DFT results

1. amorphous Si3N4 with 4.3 NH2 and 4.3 NH per nm², reaction N-H* + CCTBA → N-Co2(CO)6(C6H10·H)* (with further changes of bonds; CCTBA = dicobalt hexacarbonyl tert-butylacetylene), 1.16 nm² cell: HSE06-D3(BJ)//r²SCAN+rVV10 (remark: not checked against measurements; its edge-sharing tetrahedra may be unusually reactive; one patch of a glass that a learned potential made; other bonds change too; the slab has a lower form) ΔE, separated reactants → adsorbed products -0.43 eV